{"compound": "a single Pt adatom on Au(111) under 3% of biaxial tension", "method": "r²SCAN+rVV10", "energy change upon incorporation by exchange with a surface atom [eV]": -0.670}
{"compound": "single Ni atom adsorbed on the Cu(110) surface at a biaxial tensile strain of 1.5%", "method": "r²SCAN+rVV10", "remark": "the adatom is metastable, as it's lower once it enters or rearranges the surface", "energy change upon incorporation by exchange with a surface atom [eV]": -0.185}
{"compound": "isolated W adatom on 2 ML of pseudomorphic Pt on Ir(111)", "method": "r²SCAN+rVV10", "remark": "the added element's arrangement is assumed", "energy change upon incorporation by exchange with a surface atom [eV]": -2.307}